Computed values

## β-gallium(III) oxide, Ga-site Ir, q = +1, S = 1/2, 6-fold coordinated Ga site with a mean O–Ga distance of 2.00 Å, approximate Cs symmetry
DFT-HSE06 results
spin population summed over all Ga atoms: 0.01 electrons
spin population summed over all Ir atoms: 0.71 electrons
spin population summed over all O atoms: 0.28 electrons

## wurtzite GaN (P63mc), Mn on Ga's site next to interstitial N, charge -1, spin 2, about Cs symmetry
DD-PBE0 on HSE06 geometries results
spin population summed over all Ga atoms: 0.09 electrons
spin population summed over all Mn atoms: 3.88 electrons
spin population summed over all N atoms: 0.03 electrons

## cubic gallium phosphide, P-site N next to a Ga vacancy, -2 charge state, S = 1/2, symmetry close to C1
DFT-HSE06 results
spin population summed over all Ga atoms: 0.10 electrons
spin population summed over all N atoms: 0.00 electrons
spin population summed over all P atoms: 0.89 electrons